Relaxed structures from a DFT study of Ag on Al's site in In3AlAs4 (P-43m)

They can include metastable forms and reference structures, such as a clean host or a free molecule. Learned potentials proposed many of the starting structures, and made any amorphous part.

A periodic cell (1 Ag, 5 Al, 24 As and 18 In atoms, charge -2), relaxed in r2SCAN+rVV10:
48
Lattice="-5.9727 -5.9727 5.9727 -5.9727 5.9727 5.9727 -5.9727 0 -11.9455" pbc="T T T"
As -7.383 1.4 -7.447
Al -5.955 0.009 -6.01
In -8.951 2.96 -6.047
Ag -11.942 5.968 -5.961
In -8.964 -2.974 -5.923
As -4.553 1.447 -4.573
As -10.478 -4.494 -4.499
As -7.374 -1.391 -4.548
As -10.522 1.45 -4.546
In -11.898 -2.97 -2.987
In -5.974 -2.961 -2.971
In -14.929 -0.073 -2.974
In -8.972 0.016 -3.002
In -2.978 0.056 -2.995
In -12.02 2.961 -2.972
As -10.514 4.528 -1.453
As -10.529 -1.379 -1.401
As -4.512 -1.432 -1.435
As -13.404 1.403 -1.391
As -7.4 1.444 -1.448
In -8.961 -2.952 -0.002
Al -11.972 0.011 0.042
Al -5.952 0.011 -0.038
In -8.963 2.993 -0.004
As -13.411 -1.435 1.433
As -7.394 -1.381 1.401
As -10.522 1.445 1.447
As -4.515 1.404 1.389
As -7.409 4.523 1.449
In -11.949 -2.963 2.969
In -6.019 -2.972 2.982
In -2.991 -0.074 2.969
In -8.949 0.015 3
In -14.939 0.057 2.993
In -5.9 2.962 2.969
As -7.431 -4.503 4.498
As -10.546 -1.394 4.546
As -7.397 1.449 4.543
As -4.517 4.493 4.511
As -4.562 -1.434 4.56
As -13.364 1.446 4.574
In -8.952 -2.98 5.912
Al -11.965 0.005 6.011
Al -5.975 0.001 5.973
In -8.973 2.959 6.038
As -7.387 -1.437 7.382
As -10.535 1.4 7.442
As -7.435 4.487 7.432

A periodic cell (1 Ag, 5 Al, 24 As and 18 In atoms), relaxed in r2SCAN+rVV10:
48
Lattice="-5.9727 -5.9727 5.9727 -5.9727 5.9727 5.9727 -5.9727 0 -11.9455" pbc="T T T"
As -7.514 -1.347 -10.402
As -7.453 1.443 -7.404
In -8.973 -3.062 -5.968
Al -6.021 -0.001 -5.999
In -8.958 3.068 -5.979
As -13.307 -1.497 -4.607
As -7.436 -1.444 -4.565
As -10.53 1.494 -4.564
As -4.603 1.453 -4.598
As -10.433 -4.632 -4.453
In -14.808 -0.021 -3.08
In -3.072 0.007 -3.081
In -11.922 -3.054 -2.997
In -5.982 -2.976 -2.999
In -8.984 0.02 -3.026
In -11.942 3.059 -2.99
As -10.52 -1.428 -1.454
As -4.567 -1.409 -1.454
As -13.345 1.434 -1.454
As -7.41 1.418 -1.45
As -10.504 4.557 -1.404
In -8.965 -2.965 -0.002
Al -11.93 0.006 0.004
Al -5.992 0 -0.001
In -8.958 2.965 -0.003
As -10.504 1.421 1.449
As -4.579 1.438 1.445
As -7.418 4.56 1.403
As -13.353 -1.408 1.453
As -7.403 -1.434 1.454
In -5.994 -3.056 2.992
In -11.936 -2.973 2.997
In -8.934 0.02 3.023
In -5.974 3.06 2.98
In -14.848 0.004 3.08
In -3.115 -0.003 3.076
As -7.487 -4.632 4.456
As -4.612 -1.495 4.602
As -10.487 -1.435 4.565
As -13.323 1.458 4.597
As -7.386 1.494 4.561
In -8.948 -3.057 5.954
Al -11.905 0.005 5.996
Al -5.974 0.029 5.973
In -8.953 3.068 5.973
Ag -5.974 5.913 5.974
As -10.462 1.441 7.405
As -10.412 -1.349 10.411

A periodic cell (1 Ag, 5 Al, 24 As and 18 In atoms, atomic moments summing to 1.2 μB), relaxed in r2SCAN+rVV10:
48
Lattice="-5.9727 -5.9727 5.9727 -5.9727 5.9727 5.9727 -5.9727 0 -11.9455" pbc="T T T"
As -7.402 1.414 -7.416
In -8.944 -2.99 -5.983
Al -5.971 0.001 -5.986
In -8.942 2.994 -6.005
As -4.549 1.442 -4.557
As -10.519 1.466 -4.556
As -10.464 -4.518 -4.507
As -7.404 -1.417 -4.55
In -11.947 -2.998 -2.99
In -5.978 -2.976 -2.988
In -14.873 -0.035 -3.035
In -8.97 0.019 -3.005
In -3.01 -0.01 -3.005
In -11.962 3.008 -2.993
As -16.401 -1.418 -1.492
As -10.52 -1.414 -1.435
As -4.552 -1.431 -1.43
As -13.374 1.424 -1.441
As -7.398 1.43 -1.439
As -10.511 4.541 -1.429
In -8.963 -2.966 -0.002
Al -11.95 0.011 0.005
Al -5.973 0.006 -0.004
In -8.958 2.977 -0.002
As -13.369 -1.43 1.426
As -7.402 -1.421 1.437
As -10.518 1.431 1.438
As -4.548 1.425 1.433
As -7.406 4.542 1.429
As -1.526 -1.418 1.5
In -11.941 -2.974 2.984
In -5.97 -3.002 2.989
In -14.91 -0.013 3.002
In -8.949 0.018 3.002
In -3.049 -0.022 3.033
In -5.949 3.008 2.986
As -7.461 -4.519 4.514
As -10.522 -1.41 4.548
As -4.582 -1.445 4.579
As -13.375 1.445 4.554
As -7.396 1.466 4.55
In -8.98 -2.985 5.972
Al -11.953 0.007 5.985
Al -5.974 0.022 5.973
In -8.972 2.995 5.993
Ag -5.974 5.906 5.973
As -7.366 -1.446 7.363
As -10.513 1.415 7.415

A periodic cell (1 Ag, 5 Al, 24 As and 18 In atoms, charge +2, atomic moments summing to 1.2 μB), relaxed in r2SCAN+rVV10:
48
Lattice="-5.9727 -5.9727 5.9727 -5.9727 5.9727 5.9727 -5.9727 0 -11.9455" pbc="T T T"
As -7.424 1.438 -7.405
In -8.944 -3.013 -5.99
Al -5.999 -0.001 -5.98
In -8.947 3.029 -5.955
As -10.517 1.467 -4.556
As -4.578 1.452 -4.578
As -10.45 -4.588 -4.484
As -7.419 -1.433 -4.549
In -14.842 0.009 -3.062
In -3.062 -0.02 -3.054
In -11.944 -3.016 -2.99
In -8.964 0.015 -3.004
In -11.903 3.028 -2.98
In -5.968 2.985 -2.976
As -16.411 -1.389 -1.502
As -10.507 -1.429 -1.45
As -4.572 -1.413 -1.438
As -13.357 1.433 -1.447
As -7.402 1.424 -1.435
As -10.504 4.566 -1.407
In -8.964 -2.975 -0.003
Al -11.925 0.002 -0.006
Al -5.996 0 0.009
In -8.958 2.965 -0.003
As -13.346 -1.413 1.437
As -7.415 -1.433 1.447
As -10.512 1.427 1.435
As -4.567 1.436 1.444
As -7.414 4.568 1.407
As -1.52 -1.396 1.52
In -5.975 -3.015 2.98
In -14.856 -0.025 3.049
In -8.954 0.014 3
In -11.948 2.986 2.973
In -6.009 3.03 2.973
In -3.078 0.02 3.059
As -7.471 -4.585 4.486
As -10.504 -1.427 4.545
As -4.592 -1.475 4.585
As -13.347 1.456 4.572
As -7.399 1.468 4.553
In -8.964 3.029 5.95
In -8.977 -3.012 5.976
Al -11.924 0.003 5.973
Al -5.974 0.027 5.974
Ag -5.979 5.923 5.978
As -7.36 -1.475 7.357
As -10.496 1.434 7.407

A periodic cell (1 Ag, 5 Al, 24 As and 18 In atoms, charge -1, atomic moments summing to 0.6 μB), relaxed in r2SCAN+rVV10:
48
Lattice="-5.9727 -5.9727 5.9727 -5.9727 5.9727 5.9727 -5.9727 0 -11.9455" pbc="T T T"
As -7.429 1.43 -7.429
In -8.973 -3.02 -5.951
Al -5.997 0.011 -6.014
In -8.96 3.027 -6.018
As -7.412 -1.413 -4.564
As -10.53 1.478 -4.565
As -4.589 1.46 -4.598
As -10.454 -4.562 -4.469
In -3.043 0.036 -3.055
In -11.914 -3.008 -2.994
In -5.982 -2.962 -2.992
In -14.871 -0.048 -3.035
In -8.983 0.025 -3.023
In -11.978 3.02 -2.991
As -4.548 -1.411 -1.45
As -7.41 1.437 -1.457
As -10.528 -1.396 -1.436
As -13.377 1.426 -1.436
As -10.512 4.548 -1.431
In -8.966 -2.947 -0.006
Al -11.952 0.019 0.013
Al -5.98 0.013 -0.022
Ag -0.009 0.004 -0.003
In -8.963 2.984 -0.008
As -13.383 -1.41 1.435
As -7.402 -1.403 1.428
As -10.515 1.44 1.444
As -4.558 1.427 1.417
As -7.418 4.551 1.419
As -1.509 -1.404 1.498
In -11.947 -2.959 2.977
In -6.009 -3.016 2.984
In -14.888 0.033 3.041
In -8.946 0.024 3.009
In -3.063 -0.031 3.023
In -5.944 3.023 2.972
As -7.483 -4.561 4.464
As -7.394 1.479 4.548
As -4.593 -1.464 4.578
As -10.521 -1.408 4.552
As -13.345 1.463 4.584
In -8.961 -3.014 5.933
Al -11.937 0.016 5.999
Al -5.98 0.018 5.968
In -8.967 3.025 5.994
As -7.364 -1.466 7.354
As -10.496 1.429 7.417
As -10.459 -1.402 10.445

A periodic cell (1 Ag, 5 Al, 24 As and 18 In atoms, charge +1, atomic moments summing to 0.6 μB), relaxed in r2SCAN+rVV10:
48
Lattice="-5.9727 -5.9727 5.9727 -5.9727 5.9727 5.9727 -5.9727 0 -11.9455" pbc="T T T"
As -7.43 1.451 -7.395
In -8.96 -3.032 -5.985
Al -11.943 0.046 -5.97
Al -6.003 0.007 -5.98
In -8.948 3.058 -5.97
Ag -11.945 5.836 -5.966
As -13.306 -1.471 -4.607
As -7.431 -1.433 -4.557
As -10.52 1.5 -4.559
As -4.572 1.454 -4.57
As -10.46 -4.595 -4.49
In -14.807 -0.002 -3.09
In -11.938 -3.03 -2.997
In -5.977 -2.971 -2.997
In -8.972 0.029 -3.013
In -3.047 -0.013 -3.045
In -11.93 3.054 -2.987
As -10.513 -1.423 -1.452
As -16.366 -1.346 -1.538
As -13.352 1.443 -1.457
As -4.568 -1.408 -1.439
As -7.399 1.427 -1.437
As -10.507 4.564 -1.402
In -8.962 -2.963 0.001
Al -11.931 0.016 -0.005
Al -5.984 0.009 0.014
In -8.954 2.974 0
As -13.345 -1.404 1.444
As -10.508 1.429 1.444
As -7.407 4.569 1.409
As -7.404 -1.429 1.459
As -4.566 1.448 1.454
As -1.557 -1.345 1.558
In -11.935 -2.97 2.999
In -5.971 -3.031 2.995
In -8.939 0.029 3.019
In -5.979 3.057 2.983
In -14.867 -0.017 3.052
In -3.106 0.021 3.094
As -7.454 -4.594 4.5
As -4.606 -1.469 4.605
As -10.489 -1.425 4.561
As -13.346 1.459 4.574
As -7.387 1.502 4.561
In -8.956 -3.028 5.975
Al -11.914 0.014 5.984
In -8.956 3.058 5.973
As -10.477 1.446 7.405

A periodic cell (1 Ag, 5 Al, 24 As and 18 In atoms, charge +1, atomic moments summing to 1.7 μB), relaxed in r2SCAN+rVV10:
48
Lattice="-5.9727 -5.9727 5.9727 -5.9727 5.9727 5.9727 -5.9727 0 -11.9455" pbc="T T T"
As -7.396 1.424 -7.418
In -8.936 -2.965 -5.981
Al -5.969 0.004 -5.979
In -8.947 2.971 -5.966
As -4.55 1.446 -4.56
As -10.461 -4.504 -4.499
As -7.392 -1.413 -4.538
As -10.512 1.431 -4.542
In -11.949 -2.97 -2.978
In -5.973 -2.983 -2.987
In -14.909 0.002 -3.003
In -8.953 0.008 -2.985
In -3.015 -0.009 -3.011
In -11.924 2.978 -2.973
As -16.446 -1.463 -1.469
As -10.51 -1.413 -1.424
As -4.55 -1.424 -1.428
As -13.381 1.427 -1.424
As -7.396 1.437 -1.432
As -10.51 4.551 -1.426
In -8.96 -2.975 -0.004
Al -11.947 0.004 0.007
Al -5.976 0.007 -0.006
Ag -0.007 0.002 0.006
In -8.961 2.978 -0.003
As -13.371 -1.428 1.427
As -7.41 -1.415 1.422
As -10.521 1.437 1.431
As -4.539 1.429 1.425
As -7.411 4.549 1.425
As -1.484 -1.477 1.476
In -11.946 -2.984 2.984
In -5.967 -2.968 2.97
In -14.903 -0.012 3.006
In -8.965 0.005 2.982
In -3.011 -0.001 3
In -5.993 2.98 2.971
As -7.453 -4.504 4.493
As -10.527 -1.413 4.535
As -7.407 1.432 4.539
As -4.558 -1.437 4.558
As -13.369 1.444 4.555
In -8.98 -2.969 5.973
Al -11.951 0 5.977
Al -5.975 0.01 5.974
In -8.975 2.97 5.958
As -7.393 -1.436 7.389
As -10.525 1.422 7.415

A periodic cell (1 Ag, 11 Al, 48 As and 36 In atoms, charge -2), relaxed in r2SCAN+rVV10:
96
Lattice="5.9727 11.9455 5.9727 5.9727 5.9727 -11.9455 -5.9727 11.9455 -5.9727" pbc="T T T"
As 1.428 16.487 -13.402
In 2.978 14.932 -11.965
Al 0 17.902 -11.961
In 2.991 20.907 -11.954
Ag 5.98 29.842 -11.936
As 4.541 10.494 -10.515
As 1.43 13.368 -10.528
As -1.433 16.485 -10.518
As 4.547 16.474 -10.52
As 1.425 19.344 -10.53
As 4.538 22.467 -10.513
In 6.029 8.956 -8.953
In 2.994 11.933 -8.97
In -0.015 14.903 -8.961
In 2.996 17.919 -8.97
In 0 20.897 -8.959
In 5.98 20.903 -8.964
In 5.913 26.869 -8.962
In 5.989 14.928 -8.945
In 2.984 23.897 -8.95
As 4.55 7.392 -7.417
As 1.428 10.513 -7.407
As 7.4 10.549 -7.376
As -1.443 13.364 -7.398
As 4.547 13.363 -7.397
As 1.435 16.473 -7.431
As 7.428 16.482 -7.404
As 4.562 19.332 -7.406
As 1.429 22.452 -7.399
As 7.392 22.483 -7.417
As 4.545 25.294 -7.368
In 2.985 8.931 -5.99
Al -0.016 11.929 -5.973
In 2.987 14.924 -5.975
Al 0.026 17.903 -5.991
Al 5.997 17.9 -5.972
In 3.009 20.899 -5.975
In 8.963 20.895 -6.032
Al 5.979 23.872 -5.975
In 2.976 26.85 -5.96
Al 5.955 11.931 -5.946
In -2.98 14.928 -5.919
In 8.959 14.916 -5.916
As 1.444 19.325 -4.584
As 7.426 19.336 -4.554
As 4.581 22.448 -4.559
As 1.419 7.396 -4.545
As -1.456 10.514 -4.545
As 4.515 10.5 -4.538
As -4.515 13.416 -4.516
As 1.418 13.372 -4.55
As 7.363 13.352 -4.53
As 10.47 16.446 -4.505
As -1.404 16.521 -4.546
As 4.548 16.479 -4.545
In 2.975 5.961 -2.98
In -0.018 8.96 -2.996
In 2.975 11.947 -2.977
In -2.996 12.003 -2.995
In -0.007 14.934 -2.983
In 5.973 14.927 -2.965
In -2.971 17.93 -2.972
In 2.997 17.924 -2.99
In 8.957 17.855 -2.983
In 0.059 20.89 -2.989
In 5.988 20.877 -2.999
In 2.991 23.828 -2.99
As 1.468 22.421 -1.477
As 1.431 4.522 -1.433
As -1.422 7.389 -1.423
As 4.55 7.39 -1.428
As 1.426 10.502 -1.427
As -1.408 13.367 -1.409
As 4.542 13.36 -1.413
As 1.433 16.495 -1.436
As 7.389 16.476 -1.393
As 4.579 19.321 -1.431
As -1.419 19.361 -1.421
In 2.985 20.897 -0.063
Al 0.003 5.943 0.003
In 3.001 8.955 0.014
Al 0.003 11.936 0.003
Al 5.974 11.928 0.023
In 2.982 14.93 0.005
Al 0.003 17.922 0.002
Al 5.97 17.901 0.006
As 1.427 7.392 1.424
As 1.412 13.367 1.41
As 7.395 13.363 1.45
As 4.528 16.511 1.416
As 1.42 19.369 1.417
As 4.543 10.508 1.453
In 3 12 2.998
In 5.916 14.924 2.986
In 2.972 17.934 2.972
As 4.526 13.401 4.521

A periodic cell (1 Ag, 11 Al, 48 As and 36 In atoms), relaxed in r2SCAN+rVV10:
96
Lattice="5.9727 11.9455 5.9727 5.9727 5.9727 -11.9455 -5.9727 11.9455 -5.9727" pbc="T T T"
As 1.457 19.325 -16.454
As 1.435 16.459 -13.387
As 4.566 19.321 -13.351
In 2.984 14.903 -11.953
Al 0.005 17.872 -11.95
Al 5.976 11.903 -11.939
Al 5.975 17.885 -11.941
In 2.989 20.883 -11.949
Al 5.971 23.875 -11.945
As 4.548 10.47 -10.517
As 1.43 13.344 -10.512
As -1.435 16.456 -10.506
As 4.542 16.455 -10.518
As 1.424 19.319 -10.526
As 4.534 22.451 -10.515
In 6.03 8.947 -8.957
In 2.996 11.91 -8.965
In 5.979 14.905 -8.954
In 2.989 17.895 -8.968
In -0.006 20.868 -8.961
In 5.968 20.89 -8.965
In 2.976 23.874 -8.958
In -0.016 14.885 -8.95
In 5.959 26.834 -8.941
As 4.569 7.368 -7.418
As 1.436 10.484 -7.406
As 7.401 10.516 -7.38
As -1.448 13.338 -7.375
As 4.547 13.34 -7.403
As 1.433 16.451 -7.42
As 7.414 16.471 -7.418
As 4.552 19.32 -7.405
As 10.493 19.321 -7.417
As 1.42 22.435 -7.404
As 7.373 22.464 -7.404
As 4.522 25.278 -7.37
In 2.995 8.916 -5.986
Al -0.008 11.898 -5.965
Al 5.956 11.911 -5.959
In 2.984 14.896 -5.977
In 8.935 14.887 -5.972
Al 0.011 17.879 -5.989
Al 5.984 17.883 -5.977
In 2.992 20.884 -5.982
In 8.964 20.905 -6.034
Al 5.96 23.869 -5.951
In 2.974 26.849 -5.956
In -2.987 14.915 -5.913
As 4.541 16.462 -4.551
As 1.439 19.306 -4.58
As 7.424 19.33 -4.574
As 1.434 7.372 -4.541
As -1.445 10.485 -4.537
As 4.526 10.482 -4.537
As 1.418 13.347 -4.549
As 7.369 13.338 -4.534
As 10.481 16.37 -4.517
As -1.41 16.485 -4.541
As 4.527 22.434 -4.523
In 2.978 5.937 -2.974
In -0.009 8.931 -2.987
In 2.975 11.925 -2.981
In -2.977 11.968 -2.976
In -0.004 14.909 -2.98
In 5.965 14.914 -2.98
In -2.987 17.895 -2.985
In 2.987 17.901 -2.995
In 8.99 17.907 -3.02
In 0.007 20.856 -3.012
In 5.986 20.876 -2.998
In 2.952 23.872 -2.953
As 1.451 22.338 -1.458
As 1.426 4.496 -1.421
As -1.424 7.362 -1.424
As 4.542 7.366 -1.425
As 1.427 10.484 -1.43
As 4.541 13.349 -1.422
As 1.429 16.479 -1.437
As 7.423 16.46 -1.442
As -1.435 19.32 -1.436
As 4.578 19.3 -1.448
In 2.992 8.934 0.007
Al 5.966 11.91 0.012
In 2.98 14.918 -0.003
Al 5.996 17.895 -0.01
In 3.009 20.858 -0.02
Ag 0.008 23.826 0.009
As 1.426 7.373 1.426
As 4.529 10.497 1.443
As 1.406 13.361 1.406
As 4.545 16.486 1.406
As 1.431 19.323 1.429
As 7.372 13.352 1.455
In 2.979 11.985 2.98
In 5.914 14.925 2.999
In 2.982 17.902 2.982

A periodic cell (1 Ag, 11 Al, 48 As and 36 In atoms, charge -1, atomic moments summing to 0.6 μB), relaxed in r2SCAN+rVV10:
96
Lattice="5.9727 11.9455 5.9727 5.9727 5.9727 -11.9455 -5.9727 11.9455 -5.9727" pbc="T T T"
As 1.455 19.368 -16.447
In 2.989 17.968 -14.926
In 2.994 23.898 -14.921
As 4.551 13.356 -13.365
As 1.435 16.485 -13.387
As 4.567 19.34 -13.348
In 2.982 14.923 -11.954
Al 5.974 11.911 -11.938
Al 0.002 17.899 -11.949
Al 5.974 17.904 -11.94
In 2.991 20.904 -11.949
Al 5.971 23.898 -11.941
Ag 5.975 29.844 -11.94
As 4.543 10.486 -10.513
As 1.43 13.362 -10.517
As 7.396 13.362 -10.52
As -1.432 16.479 -10.51
As 4.544 16.474 -10.516
As 1.425 19.344 -10.524
As 7.378 19.344 -10.538
As 4.536 22.471 -10.513
In 2.994 11.922 -8.965
In -0.011 14.904 -8.953
In 2.993 17.918 -8.967
In 8.955 17.967 -8.961
In -0.007 20.89 -8.957
In 5.974 20.906 -8.965
In 2.979 23.893 -8.954
In 6.034 8.965 -8.948
In 5.979 14.92 -8.949
In 5.943 26.867 -8.949
As 4.562 7.399 -7.407
As 1.429 10.507 -7.4
As 7.405 10.547 -7.371
As -1.443 13.366 -7.378
As 4.545 13.357 -7.398
As 1.435 16.474 -7.423
As 7.413 16.485 -7.411
As 4.556 19.338 -7.403
As 10.481 19.358 -7.424
As 1.423 22.452 -7.402
As 7.376 22.49 -7.412
As 4.531 25.301 -7.372
In 2.987 8.936 -5.977
Al -0.009 11.926 -5.964
In 2.984 14.918 -5.976
Al 0.017 17.899 -5.987
Al 5.984 17.9 -5.973
In 2.998 20.901 -5.977
In 8.958 20.912 -6.035
Al 5.964 23.884 -5.962
Al 5.956 11.932 -5.949
In -2.987 14.928 -5.908
In 8.945 14.914 -5.949
As 1.44 19.326 -4.581
As 7.416 19.348 -4.567
As 1.425 7.389 -4.538
As -1.448 10.511 -4.536
As 4.521 10.505 -4.532
As 1.418 13.372 -4.544
As 7.367 13.36 -4.53
As 10.473 16.417 -4.51
As -1.408 16.513 -4.538
As 4.54 16.479 -4.546
As 4.542 22.46 -4.534
In 2.975 5.949 -2.973
In -0.014 8.952 -2.988
In 2.973 11.946 -2.975
In -0.006 14.932 -2.978
In 5.967 14.931 -2.971
In 2.989 17.921 -2.989
In 8.974 17.914 -3
In 0.031 20.883 -3.003
In 5.981 20.892 -2.996
In 2.965 23.874 -2.964
As 1.452 22.384 -1.462
As 1.427 4.512 -1.423
As 4.545 7.383 -1.425
As 1.426 10.501 -1.426
As 4.54 13.367 -1.416
As 1.428 16.5 -1.432
As 7.412 16.485 -1.424
As 4.576 19.323 -1.438
As -1.427 19.354 -1.427
In 2.994 8.948 0.01
Al 5.967 11.928 0.014
In 2.977 14.933 0.003
In 8.947 14.918 0.016
Al 5.982 17.909 -0.003
In 2.998 20.89 -0.036
As 4.533 10.511 1.445
As 7.376 13.371 1.45
As 4.535 16.509 1.41
As 1.426 19.359 1.426
In 5.909 14.932 2.995
In 2.978 17.929 2.979

A periodic cell (1 Ag, 11 Al, 48 As and 36 In atoms, charge +1, atomic moments summing to 1.8 μB), relaxed in r2SCAN+rVV10:
96
Lattice="5.9727 11.9455 5.9727 5.9727 5.9727 -11.9455 -5.9727 11.9455 -5.9727" pbc="T T T"
As 1.433 16.492 -13.388
In 2.977 8.967 -11.941
Al 0.007 11.944 -11.939
In -2.983 14.935 -11.937
In 2.987 14.929 -11.95
Al 0.003 17.91 -11.95
In 2.984 20.9 -11.946
Ag 5.974 29.851 -11.938
As 4.549 10.506 -10.511
As 1.433 13.376 -10.517
As -1.428 16.492 -10.512
As 4.54 16.488 -10.515
As 1.423 19.346 -10.523
As 4.539 22.465 -10.519
As 7.398 25.334 -10.518
In 0.007 8.962 -8.955
In -2.967 11.941 -8.973
In 2.988 11.943 -8.959
In 0.001 14.93 -8.959
In 5.969 14.928 -8.961
In 2.987 17.925 -8.965
In 8.943 17.924 -8.974
In -0.001 20.899 -8.961
In 5.966 20.903 -8.958
In 2.982 23.889 -8.958
In 2.97 5.967 -8.939
In 5.984 8.965 -8.942
In 5.955 26.872 -8.947
As 4.547 7.395 -7.405
As 1.434 10.519 -7.4
As 7.41 10.533 -7.39
As -1.427 13.37 -7.4
As 4.547 13.371 -7.4
As 1.44 16.487 -7.414
As 7.41 16.486 -7.403
As 4.547 19.341 -7.398
As 1.425 22.459 -7.405
As 7.398 22.467 -7.41
As 4.533 25.304 -7.381
Al 0.004 5.973 -5.963
In 2.989 8.955 -5.975
Al -0.005 11.937 -5.97
Al 5.954 11.932 -5.966
In -2.967 14.938 -5.965
In 2.984 14.926 -5.975
In 8.943 14.914 -5.959
Al 0.007 17.908 -5.99
Al 5.976 17.911 -5.972
In 2.989 20.904 -5.981
As 1.424 13.373 -4.551
As 1.435 19.331 -4.567
As 4.556 22.448 -4.556
As 1.429 7.404 -4.541
As -1.441 10.518 -4.539
As 4.53 10.511 -4.533
As -4.507 13.421 -4.51
As 7.376 13.356 -4.538
As -1.416 16.506 -4.536
As 4.54 16.487 -4.547
As 10.455 16.453 -4.498
As 7.404 19.342 -4.544
In 0.008 2.995 -2.996
In -2.987 5.984 -2.987
In 2.987 5.972 -2.986
In -0.001 8.957 -2.985
In 2.98 11.95 -2.985
In -2.977 11.965 -2.977
In 0.002 14.927 -2.99
In 5.964 14.93 -2.984
In 2.986 17.917 -2.989
In 0.013 20.891 -2.999
As 1.472 22.43 -1.485
As 1.436 4.534 -1.425
As -1.421 7.398 -1.422
As 4.546 7.399 -1.427
As 1.431 10.515 -1.43
As -1.411 13.382 -1.413
As 4.547 13.367 -1.426
As 1.427 16.491 -1.432
As 7.385 16.475 -1.414
As 4.56 19.331 -1.437
As -1.424 19.355 -1.424
Al 0.003 5.96 0.002
In 2.986 8.954 -0.003
Al 0 11.934 0.001
Al 5.972 11.936 0.004
In 2.988 14.928 -0.008
Al 0.002 17.919 0.003
In 2.996 20.9 -0.016
As 1.425 7.402 1.425
As 4.541 10.514 1.439
As 1.414 13.386 1.413
As 7.401 13.367 1.431
As 4.534 16.492 1.426
In 2.987 5.981 2.986
As 4.508 13.407 4.507

A periodic cell (1 Ag, 5 Al, 24 As and 18 In atoms, charge -1, atomic moments summing to 0.6 μB), relaxed in r2SCAN+rVV10:
48
Lattice="-5.9727 -5.9727 5.9727 -5.9727 5.9727 5.9727 -5.9727 0 -11.9455" pbc="T T T"
In -8.93 -0.05 -8.964
As -7.381 1.403 -7.411
In -8.988 -2.994 -5.966
Al -11.938 -0.001 -5.977
Al -5.956 -0.012 -5.99
In -8.972 2.959 -6.028
As -4.533 1.426 -4.56
As -10.52 -4.473 -4.463
As -7.388 -1.435 -4.549
As -10.512 1.426 -4.538
As -13.358 4.473 -4.467
In -5.956 -2.98 -2.974
In -11.953 -2.939 -2.952
In -8.949 0 -3.003
In -2.936 0.026 -2.991
In -11.991 2.91 -2.94
As -7.382 1.433 -1.454
As -10.516 -1.386 -1.404
As -4.492 -1.44 -1.444
As -13.424 1.371 -1.389
As -10.52 4.504 -1.432
Al -5.934 0 -0.054
In -8.957 -2.974 -0.008
Al -11.966 -0.006 0.04
Ag -0.004 0.002 -0.001
In -8.945 2.979 -0.003
As -13.407 -1.447 1.429
As -7.4 -1.375 1.372
As -10.516 1.432 1.438
As -4.479 1.38 1.368
As -7.379 4.514 1.433
In -5.988 -2.936 2.933
In -5.888 2.93 2.935
In -11.941 -2.979 2.961
In -14.957 0.001 2.986
In -8.952 0.004 2.992
As -7.388 -4.454 4.474
As -10.537 -1.411 4.531
As -4.552 -1.424 4.539
As -13.379 1.431 4.544
As -7.378 1.437 4.524
As -4.533 4.48 4.499
In -8.933 -2.976 5.924
Al -11.954 0.004 5.982
In -8.921 2.971 6.008
As -7.395 -1.422 7.384
As -10.524 1.417 7.407
In -8.983 -0.063 8.954

The host's own cell (In3AlAs4), relaxed in HSE06 with the lattice held:
{"group": "P-43m", "cell": {"a": 5.973}, "sites": [["Al", "1a", 0, 0, 0], ["As", "4e", 0.2394, 0.2394, 0.2394], ["In", "3c", 0, 0.5, 0.5]]}

A periodic cell (1 Ag, 5 Al, 24 As and 18 In atoms, charge +1, net moment 3 μB), relaxed in HSE06:
48
Lattice="-5.9727 -5.9727 5.9727 -5.9727 5.9727 5.9727 -5.9727 0 -11.9455" pbc="T T T"
As -7.396 1.428 -7.417
In -8.93 -2.959 -5.987
Al -5.968 0.004 -5.978
In -8.942 2.969 -5.956
As -4.549 1.447 -4.557
As -10.45 -4.487 -4.485
As -7.392 -1.414 -4.536
As -10.509 1.43 -4.539
In -11.955 -2.962 -2.971
In -5.973 -2.985 -2.99
In -14.906 0.012 -3.009
In -8.953 0.004 -2.985
In -3.019 -0.016 -3.014
In -11.913 2.973 -2.967
In -5.972 2.987 -2.986
As -10.506 -1.415 -1.422
As -4.552 -1.428 -1.433
As -13.382 1.429 -1.426
As -7.401 1.436 -1.436
As -10.506 4.549 -1.426
In -8.959 -2.978 -0.004
Al -11.946 0.005 0.009
Al -5.977 0.008 -0.008
Ag -0.008 0 0.007
In -8.961 2.975 -0.003
As -13.369 -1.432 1.431
As -7.413 -1.416 1.419
As -10.517 1.436 1.434
As -4.538 1.431 1.427
As -7.414 4.547 1.425
As -1.499 -1.494 1.493
In -5.961 -2.959 2.964
In -14.9 -0.019 3.008
In -8.966 0.002 2.981
In -3.014 0.008 3.007
In -6.004 2.976 2.966
As -7.465 -4.487 4.478
As -10.527 -1.415 4.533
As -7.41 1.43 4.537
As -4.556 -1.437 4.557
As -13.37 1.446 4.551
In -8.98 2.967 5.949
In -8.986 -2.963 5.98
Al -11.953 0.001 5.975
Al -5.976 0.011 5.974
As -7.395 -1.437 7.391
As -10.526 1.425 7.415
As -10.46 -1.479 10.46

A periodic cell (1 Ag, 5 Al, 24 As and 18 In atoms), relaxed in HSE06:
48
Lattice="-5.9727 -5.9727 5.9727 -5.9727 5.9727 5.9727 -5.9727 0 -11.9455" pbc="T T T"
As -7.45 1.442 -7.407
In -8.971 -3.057 -5.965
Al -6.016 -0.002 -6
In -8.957 3.065 -5.981
As -13.306 -1.5 -4.609
As -7.434 -1.442 -4.561
As -10.525 1.495 -4.561
As -4.6 1.454 -4.598
As -10.428 -4.628 -4.445
In -14.803 -0.017 -3.086
In -3.075 0.002 -3.084
In -11.921 -3.049 -2.993
In -5.983 -2.977 -2.998
In -8.983 0.017 -3.023
In -11.943 3.056 -2.989
As -10.518 -1.428 -1.451
As -4.565 -1.413 -1.455
As -13.35 1.436 -1.453
As -7.413 1.422 -1.452
As -10.5 4.552 -1.408
In -8.964 -2.967 -0.003
Al -11.931 0.008 0.005
Al -5.992 0.002 -0.003
In -8.958 2.964 -0.002
As -4.574 1.439 1.443
As -7.418 4.555 1.407
As -13.355 -1.412 1.454
As -7.406 -1.434 1.45
As -10.504 1.424 1.452
As -1.551 -1.347 1.552
In -5.996 -3.05 2.989
In -11.935 -2.975 2.996
In -8.935 0.018 3.02
In -5.971 3.057 2.981
In -14.845 0 3.082
In -3.119 0.001 3.083
As -7.496 -4.628 4.447
As -4.612 -1.499 4.604
As -10.489 -1.434 4.56
As -13.324 1.458 4.596
As -7.39 1.496 4.557
In -8.951 -3.053 5.951
Al -11.907 0.005 5.998
Al -5.974 0.031 5.973
In -8.956 3.064 5.975
Ag -5.976 5.914 5.974
As -10.465 1.442 7.41
As -10.403 -1.349 10.402
